Relaxed structures from a DFT study of interstitial O at the B core of the 90° Shockley partial in BAs (F-43m)

They can include metastable forms and reference structures, such as a clean host or a free molecule. Learned potentials proposed many of the starting structures, and made any amorphous part.

The defect in the dipole's cell (As288B288O), relaxed in r2SCAN:
577
Lattice="16.5858 -16.6472 0.0114 18.557 16.6472 -0.0169 0 0 13.5337" pbc="T T T"
As 17.316 -14.203 0.025
B 19.227 -13.494 0.026
As 13.283 -11.437 0.018
As 19.146 -11.423 0.018
B 15.235 -10.735 0.019
B 21.063 -10.703 0.014
As 9.281 -8.67 0.019
As 15.203 -8.653 0.014
As 21.037 -8.65 0.01
B 11.255 -7.953 0.005
B 17.161 -7.964 0.013
As 17.183 -5.889 0.012
As 22.987 -5.918 0.004
B 24.932 -5.263 0.02
B 7.24 -5.176 0.014
B 13.27 -5.172 0.007
B 19.147 -5.202 0.008
As 24.966 -3.212 0.029
As 7.158 -3.09 0.007
As 13.361 -3.087 0.005
As 19.233 -3.128 0.007
B 3.198 -2.427 0.026
B 15.378 -2.412 0.007
B 21.204 -2.448 -0.001
As 15.624 -0.339 0.017
B 0.965 0.355 0.035
B 17.595 0.354 0.003
As 17.81 2.428 0.006
As 29.993 2.379 0.018
As 6.451 2.485 0.006
B 25.826 3.018 0.035
B 19.795 3.121 0.004
B 31.932 3.132 0.012
B 14.057 3.212 -0.001
As 25.849 5.139 0.017
As 14.102 5.246 0.003
As 19.894 5.196 0.005
B 16.038 5.917 0.002
B 21.874 5.877 0.008
B 27.839 5.852 0.006
As 10.248 7.965 -0.006
As 16.058 7.97 0.004
As 21.902 7.962 0.007
B 12.186 8.63 0.013
B 17.995 8.665 0.002
B 23.869 8.655 0.012
As 12.179 10.67 0.031
As 17.972 10.733 0.001
As 23.846 10.748 0.005
B 14.099 11.37 -0.005
B 19.907 11.434 0.002
As 19.825 13.51 0.002
B 15.934 14.179 -0.006
B 26.905 -2.585 0.108
As 2.961 -0.337 0.066
B 6.559 0.382 0.066
B 12.012 0.553 0.133
O 10.674 0.283 0.266
As 27.21 -0.589 0.409
B 9.585 0.516 1.121
As 29.485 -0.557 1.545
As 10.295 -2.985 1.597
As 9.267 2.558 1.562
B 7.355 5.965 1.647
As 14.401 -14.211 1.713
B 16.326 -13.498 1.716
As 16.232 -11.426 1.71
As 22.031 -11.397 1.698
B 12.254 -10.776 1.709
B 18.168 -10.729 1.709
As 12.235 -8.664 1.702
As 18.136 -8.658 1.704
As 23.928 -8.652 1.68
B 8.289 -7.956 1.712
B 14.212 -7.965 1.707
B 20.078 -7.962 1.702
B 25.873 -8.01 1.695
As 25.872 -5.981 1.704
As 14.233 -5.872 1.706
As 20.097 -5.898 1.7
As 8.285 -5.831 1.7
B 16.218 -5.193 1.705
B 22.047 -5.22 1.697
B 10.277 -5.109 1.653
As 22.117 -3.153 1.697
As 4.224 -3.105 1.722
As 16.308 -3.113 1.707
B 29.698 -2.583 1.696
B 24.068 -2.492 1.714
B 6.174 -2.368 1.738
B 12.406 -2.353 1.677
B 18.298 -2.425 1.699
As 18.507 -0.352 1.692
As 24.243 -0.408 1.682
B 20.503 0.344 1.667
B 33.219 0.349 1.686
B 14.773 0.369 1.741
As 14.926 2.448 1.702
As 20.754 2.414 1.689
As 3.622 2.456 1.714
B 28.869 2.987 1.705
B 16.882 3.132 1.701
B 22.787 3.078 1.692
B 5.499 3.196 1.695
B 11.171 3.25 1.664
As 28.826 5.126 1.697
As 16.974 5.202 1.696
As 22.861 5.17 1.697
As 11.199 5.275 1.684
B 24.86 5.838 1.718
B 13.138 5.922 1.693
B 18.932 5.894 1.697
As 13.153 7.962 1.703
As 18.965 7.969 1.696
As 24.876 7.959 1.704
B 15.085 8.651 1.696
B 20.921 8.664 1.697
As 15.067 10.707 1.697
As 20.902 10.746 1.696
B 16.987 11.417 1.693
B 22.853 11.456 1.699
As 16.911 13.485 1.688
B 18.818 14.2 1.693
As 18.601 16.291 1.701
B 27.802 -5.324 1.753
As 27.798 -3.296 1.797
As 12.835 -0.299 1.782
B 3.921 0.375 1.784
As 26.74 2.316 1.776
As 5.97 -0.272 1.888
B 26.197 0.285 1.938
As 9.796 -0.257 3.099
B 9.395 -2.308 3.314
As 32.268 -0.383 3.345
B 23.313 0.306 3.345
B 30.228 0.311 3.317
B 8.331 3.301 3.273
As 8.319 5.311 3.326
As 17.321 -14.202 3.409
B 19.23 -13.488 3.413
As 13.278 -11.445 3.399
As 19.145 -11.424 3.402
B 15.233 -10.741 3.399
B 21.065 -10.72 3.396
As 9.278 -8.676 3.401
As 15.202 -8.659 3.397
As 21.035 -8.665 3.392
B 17.161 -7.968 3.395
B 22.967 -7.983 3.379
B 11.248 -7.946 3.388
As 17.184 -5.893 3.393
As 22.973 -5.944 3.386
As 11.255 -5.825 3.372
B 24.915 -5.321 3.39
B 13.256 -5.16 3.4
B 19.146 -5.203 3.391
B 7.301 -5.107 3.402
As 24.931 -3.301 3.396
As 30.635 -3.211 3.408
As 13.318 -3.067 3.406
As 19.231 -3.131 3.389
As 7.284 -2.973 3.399
B 3.181 -2.433 3.406
B 15.356 -2.406 3.403
B 21.194 -2.445 3.385
As 21.364 -0.369 3.371
As 2.941 -0.341 3.427
As 15.605 -0.333 3.448
B 0.972 0.358 3.398
B 11.78 0.391 3.402
B 17.602 0.354 3.414
As 17.814 2.428 3.393
As 23.721 2.366 3.413
As 29.962 2.387 3.378
As 12.022 2.47 3.363
As 6.456 2.562 3.404
B 13.977 3.136 3.384
B 19.802 3.119 3.385
B 31.92 3.121 3.379
As 25.844 5.132 3.434
As 14.062 5.202 3.385
As 19.899 5.198 3.386
B 27.838 5.844 3.397
B 16.012 5.888 3.386
B 21.882 5.881 3.387
B 10.249 5.956 3.371
As 10.252 7.983 3.384
As 16.044 7.952 3.386
As 21.913 7.974 3.386
B 12.192 8.633 3.399
B 17.985 8.654 3.387
B 23.887 8.676 3.392
As 12.186 10.665 3.42
As 17.966 10.725 3.385
As 23.88 10.787 3.387
B 14.097 11.381 3.395
B 19.9 11.427 3.386
As 19.816 13.501 3.384
B 15.931 14.181 3.378
B 26.827 -2.597 3.505
B 25.815 3.011 3.477
B 6.913 0.571 3.716
As 26.519 -0.593 3.808
B 8.556 0.561 4.461
As 24.235 -0.566 4.928
As 9.18 2.526 4.94
B 33.207 0.348 5.05
B 7.364 5.961 5.041
As 14.385 -14.215 5.092
B 16.317 -13.504 5.097
As 16.227 -11.431 5.094
As 22.031 -11.387 5.097
B 12.278 -10.744 5.09
B 18.164 -10.734 5.093
As 18.131 -8.664 5.088
As 23.932 -8.65 5.07
As 12.25 -8.648 5.081
B 8.287 -7.962 5.094
B 14.221 -7.958 5.087
B 20.073 -7.972 5.084
B 25.872 -7.994 5.086
As 25.873 -5.962 5.095
As 14.24 -5.872 5.084
As 20.089 -5.913 5.082
As 8.286 -5.84 5.09
B 27.807 -5.309 5.122
B 16.223 -5.194 5.084
B 22.033 -5.243 5.077
B 10.273 -5.124 5.075
As 22.088 -3.194 5.076
As 4.213 -3.119 5.089
As 16.314 -3.118 5.085
As 10.288 -3.009 5.055
B 24.027 -2.579 5.073
B 29.656 -2.507 5.087
B 6.148 -2.366 5.09
B 18.304 -2.425 5.082
B 12.34 -2.348 5.115
As 18.519 -0.351 5.093
As 29.474 -0.412 5.056
B 20.493 0.349 5.073
B 3.829 0.374 5.125
B 14.59 0.372 5.133
As 14.889 2.439 5.085
As 20.742 2.42 5.082
As 3.626 2.463 5.094
B 16.864 3.122 5.078
B 22.757 3.101 5.084
B 28.951 3.09 5.097
B 5.511 3.216 5.1
B 11.125 3.171 5.054
As 11.174 5.23 5.061
As 16.964 5.196 5.078
As 22.851 5.184 5.084
As 28.876 5.179 5.084
B 13.119 5.896 5.078
B 18.928 5.888 5.077
B 24.847 5.861 5.102
As 13.144 7.946 5.086
As 18.962 7.964 5.077
As 24.871 7.969 5.088
B 15.081 8.635 5.078
B 20.92 8.657 5.079
As 15.069 10.69 5.077
As 20.899 10.74 5.076
B 16.986 11.415 5.076
B 22.85 11.446 5.078
As 16.914 13.488 5.072
B 18.825 14.201 5.075
As 18.612 16.293 5.065
As 27.796 -3.277 5.159
As 5.783 -0.284 5.185
As 12.497 -0.259 5.219
As 26.986 2.35 5.165
B 27.527 0.307 5.326
As 8.656 -0.261 6.447
B 9.129 -2.324 6.679
As 21.45 -0.379 6.725
As 32.342 -0.376 6.749
B 23.497 0.306 6.699
B 30.404 0.307 6.717
As 23.761 2.375 6.744
B 8.342 3.256 6.675
As 8.318 5.283 6.724
As 17.319 -14.202 6.792
B 19.231 -13.493 6.794
As 13.282 -11.437 6.785
As 19.147 -11.422 6.786
B 15.235 -10.735 6.786
B 21.065 -10.702 6.782
As 9.281 -8.672 6.786
As 15.202 -8.655 6.78
As 21.038 -8.649 6.777
B 11.255 -7.958 6.772
B 17.161 -7.966 6.78
B 22.976 -7.964 6.764
As 11.271 -5.852 6.757
As 17.183 -5.891 6.777
As 22.987 -5.918 6.772
B 24.933 -5.264 6.786
B 7.252 -5.165 6.782
B 13.266 -5.173 6.774
B 19.148 -5.204 6.774
As 24.967 -3.213 6.796
As 30.636 -3.227 6.762
As 7.182 -3.074 6.777
As 13.346 -3.086 6.772
As 19.235 -3.131 6.773
B 3.203 -2.427 6.794
B 15.363 -2.414 6.772
B 21.207 -2.449 6.765
As 2.972 -0.336 6.834
As 15.584 -0.339 6.78
B 0.97 0.356 6.8
B 17.573 0.353 6.765
As 17.801 2.425 6.771
As 29.992 2.379 6.784
As 6.483 2.49 6.783
As 12.062 2.55 6.786
B 25.826 3.018 6.802
B 19.79 3.12 6.77
B 31.93 3.132 6.778
B 14.002 3.174 6.77
As 25.85 5.138 6.784
As 14.076 5.225 6.772
As 19.892 5.195 6.771
B 10.247 5.942 6.752
B 16.02 5.902 6.77
B 21.874 5.878 6.775
B 27.839 5.851 6.773
As 10.249 7.972 6.76
As 16.05 7.962 6.771
As 21.904 7.964 6.773
B 12.188 8.633 6.78
B 17.99 8.659 6.769
B 23.873 8.658 6.779
As 12.18 10.672 6.797
As 17.97 10.73 6.768
As 23.854 10.755 6.773
B 14.099 11.371 6.762
B 19.907 11.433 6.769
As 19.827 13.51 6.769
B 15.932 14.179 6.76
B 26.906 -2.585 6.874
B 6.721 0.395 6.864
B 11.599 0.568 7.058
As 27.21 -0.589 7.176
B 9.948 0.566 7.787
As 29.484 -0.556 8.312
As 9.326 2.54 8.308
As 23.93 -8.653 8.449
B 10.28 -5.116 8.422
As 10.303 -2.998 8.367
B 12.393 -2.351 8.447
As 18.513 -0.353 8.442
As 24.245 -0.409 8.449
B 20.507 0.343 8.425
B 33.214 0.349 8.449
B 7.36 5.964 8.416
As 14.399 -14.211 8.478
B 16.324 -13.497 8.481
As 16.231 -11.426 8.476
As 22.034 -11.396 8.464
B 12.254 -10.777 8.477
B 18.167 -10.728 8.474
As 12.235 -8.665 8.47
As 18.135 -8.658 8.47
B 8.29 -7.956 8.479
B 14.213 -7.968 8.472
B 20.078 -7.961 8.469
B 25.873 -8.008 8.463
As 25.873 -5.98 8.472
As 14.234 -5.876 8.47
As 20.097 -5.898 8.467
As 8.288 -5.83 8.469
B 27.802 -5.323 8.52
B 16.218 -5.196 8.468
B 22.047 -5.219 8.464
As 22.118 -3.153 8.464
As 4.232 -3.101 8.488
As 16.308 -3.117 8.466
B 29.698 -2.583 8.463
B 24.069 -2.493 8.48
B 6.187 -2.361 8.503
B 18.299 -2.427 8.461
As 12.737 -0.281 8.516
B 3.939 0.378 8.54
B 14.711 0.367 8.482
As 26.74 2.316 8.543
As 14.908 2.442 8.462
As 20.756 2.414 8.452
As 3.629 2.458 8.478
B 28.869 2.987 8.472
B 16.872 3.128 8.463
B 22.788 3.079 8.456
B 5.508 3.198 8.462
B 11.18 3.304 8.45
As 28.826 5.125 8.464
As 16.968 5.199 8.461
As 22.862 5.171 8.462
As 11.204 5.306 8.46
B 24.861 5.839 8.484
B 13.142 5.933 8.463
B 18.929 5.893 8.462
As 13.157 7.969 8.47
As 18.964 7.968 8.462
As 24.877 7.96 8.471
B 15.087 8.655 8.463
B 20.921 8.664 8.463
As 15.068 10.709 8.463
As 20.904 10.747 8.462
B 16.987 11.418 8.459
B 22.857 11.459 8.465
As 16.909 13.485 8.453
B 18.816 14.2 8.457
As 18.594 16.291 8.46
As 27.797 -3.296 8.564
As 6.006 -0.264 8.646
B 26.198 0.284 8.706
As 9.851 -0.233 9.846
B 8.348 3.269 10.035
B 22.967 -7.983 10.145
As 11.257 -5.821 10.142
B 9.408 -2.29 10.072
As 21.363 -0.369 10.134
As 32.268 -0.383 10.11
B 23.313 0.306 10.11
B 30.228 0.311 10.084
As 17.819 2.429 10.149
As 29.961 2.387 10.145
As 12.038 2.482 10.134
B 19.805 3.12 10.146
B 31.919 3.121 10.146
As 19.901 5.198 10.15
As 8.328 5.293 10.087
B 10.249 5.964 10.145
As 19.813 13.501 10.146
B 15.931 14.181 10.143
As 17.318 -14.201 10.17
B 19.226 -13.486 10.173
As 13.278 -11.445 10.166
As 19.143 -11.422 10.165
B 15.233 -10.741 10.166
B 21.064 -10.718 10.16
As 9.279 -8.674 10.168
As 15.202 -8.659 10.163
As 21.035 -8.664 10.158
B 17.161 -7.968 10.162
B 11.249 -7.943 10.158
As 17.184 -5.893 10.159
As 22.973 -5.944 10.154
B 24.914 -5.32 10.158
B 13.26 -5.163 10.16
B 19.146 -5.203 10.157
B 7.304 -5.102 10.17
As 24.931 -3.301 10.164
As 30.635 -3.21 10.174
As 13.327 -3.073 10.161
As 19.231 -3.131 10.153
As 7.288 -2.964 10.167
B 3.176 -2.433 10.166
B 15.364 -2.408 10.161
B 21.194 -2.445 10.151
As 2.925 -0.341 10.17
As 15.628 -0.335 10.168
B 0.962 0.358 10.151
B 11.825 0.401 10.2
B 17.613 0.354 10.152
As 23.721 2.366 10.179
As 6.459 2.561 10.168
B 25.815 3.011 10.244
B 13.989 3.144 10.153
As 25.844 5.132 10.201
As 14.068 5.209 10.153
B 27.838 5.845 10.164
B 16.016 5.892 10.153
B 21.883 5.882 10.152
As 10.249 7.988 10.155
As 16.046 7.955 10.152
As 21.914 7.975 10.152
B 12.192 8.634 10.167
B 17.987 8.655 10.153
B 23.889 8.678 10.158
As 12.186 10.666 10.187
As 17.966 10.725 10.151
As 23.882 10.79 10.153
B 14.098 11.382 10.162
B 19.899 11.427 10.151
B 26.827 -2.597 10.273
B 6.892 0.565 10.469
As 26.518 -0.593 10.576
B 8.525 0.551 11.208
As 24.232 -0.565 11.695
As 9.183 2.504 11.719
As 23.932 -8.656 11.834
As 12.251 -8.647 11.849
As 14.242 -5.871 11.849
As 20.088 -5.912 11.85
B 22.032 -5.242 11.844
B 10.276 -5.102 11.843
As 22.086 -3.193 11.843
As 16.319 -3.116 11.848
As 10.294 -2.971 11.825
B 24.025 -2.579 11.84
B 6.126 -2.368 11.848
B 18.306 -2.424 11.846
As 29.476 -0.412 11.824
B 20.492 0.35 11.835
B 33.208 0.347 11.815
As 14.925 2.449 11.843
As 20.742 2.421 11.847
B 16.886 3.13 11.84
B 22.756 3.101 11.849
B 11.134 3.164 11.822
As 11.174 5.227 11.829
As 16.976 5.203 11.843
B 13.123 5.897 11.846
B 18.935 5.891 11.843
B 7.362 5.952 11.799
As 18.965 7.966 11.843
B 15.083 8.637 11.845
B 20.92 8.657 11.845
As 15.069 10.691 11.844
As 20.897 10.738 11.842
B 16.986 11.416 11.842
B 22.845 11.442 11.843
As 16.914 13.489 11.838
B 18.825 14.201 11.84
As 18.613 16.293 11.827
As 14.385 -14.215 11.858
B 16.317 -13.505 11.863
As 16.227 -11.431 11.86
As 22.026 -11.387 11.859
B 12.278 -10.743 11.857
B 18.164 -10.734 11.859
As 18.131 -8.664 11.855
B 8.289 -7.958 11.86
B 14.221 -7.957 11.853
B 20.072 -7.972 11.85
B 25.871 -7.993 11.855
As 25.872 -5.962 11.864
As 8.288 -5.833 11.858
B 27.806 -5.31 11.89
B 16.224 -5.193 11.85
As 27.796 -3.277 11.926
As 4.201 -3.125 11.851
B 29.657 -2.507 11.854
B 12.385 -2.345 11.874
As 5.706 -0.289 11.909
As 12.718 -0.274 11.899
As 18.518 -0.35 11.851
B 3.778 0.374 11.867
B 14.708 0.373 11.859
As 26.986 2.35 11.932
As 3.613 2.464 11.852
B 28.951 3.09 11.864
B 5.499 3.218 11.858
As 22.851 5.185 11.85
As 28.877 5.18 11.852
B 24.847 5.862 11.868
As 13.145 7.946 11.853
As 24.871 7.971 11.855
B 27.528 0.307 12.094
As 8.424 -0.299 13.202
B 9.088 -2.323 13.444
B 8.318 3.248 13.438
B 22.975 -7.966 13.528
As 11.272 -5.842 13.523
As 30.637 -3.227 13.529
As 21.443 -0.378 13.494
As 32.346 -0.376 13.518
B 23.492 0.307 13.466
B 30.407 0.307 13.485
As 23.759 2.376 13.511
As 12.146 2.587 13.526
As 8.308 5.276 13.485
B 10.242 5.931 13.518
